Compound, Space group, System, Functional, Atomic volume [Å^3/atom]
Al2SbAs, "Cmmm, orthorhombic", 1:1 superlattice, PET-OMAD-S (machine-learned potential), 27.2